K1 Te2 Y1 (No. 166), I(Te) defect, 1 in 14 by DFT (LDA) (remark: doubtful: it includes the strain energy of another functional's geometry) → substitutional energy -0.11 eV
Co1 Mg6 Sn2 (No. 189), Al(Mg) defect (13-fold site), 1 in 18 by PET-OMat-S (machine-learned potential) → substitutional energy 0.21 eV
Rh2PtAl (I-4m2), Ge substituting for Al, 1 in 8 by PET-OMAD-S (machine-learned potential) → substitutional energy 1.09 eV
Cu1 Sr2 Zn7 (No. 21), Ni(Zn) defect (site 4 of 5), 1 in 21 by BEEF-vdW (remark: doubtful: it includes the strain energy of another functional's geometry) → substitutional energy 0.10 eV
Co2 Ge1 Pt2 Si1 (No. 99), Ga(Si) defect, 1 in 4 by rev-vdW-DF2 (remark: doubtful: it includes the strain energy of another functional's geometry) → substitutional energy 1.14 eV
Au4 Ca1 Sc1 (No. 123), Pt(Au) defect (next to 5 Au, 4 Ca and 1 Sc), 1 in 16 by r²SCAN+SOC → substitutional energy 0.18 eV
MgPtPd2 (P4/mmm), Au substituting for Pd, 1 in 16 by PET-OMAD-S (machine-learned potential) → substitutional energy -0.03 eV
Pt1 S4 Se2 Ta2, P(Se) defect in a sheet, 1 in 10 by hybrid DFT (HSE06) (remark: doubtful: it includes the strain energy of another functional's geometry) → substitutional energy 1.38 eV
Mg3 N8 Si3 Y2 (No. 6), Sb(Si) defect (site 2 of 2), 1 in 6 by r²SCAN+rVV10 (remark: doubtful: it includes the strain energy of another functional's geometry) → substitutional energy 5.71 eV
Mg1 Rh1 Sb1 (No. 216), Ca(Mg) defect, 1 in 8 by DFT (PBEsol) → substitutional energy -0.21 eV
SrPdIn4 (P21/m), Ca substituting for Sr, 1 in 4 by SG4 (remark: doubtful: it includes the strain energy of another functional's geometry) → substitutional energy 0.12 eV
Au3 Pt2 Y3 (No. 157), Zr(Y) defect, 1 in 9 by optB88-vdW → substitutional energy 0.81 eV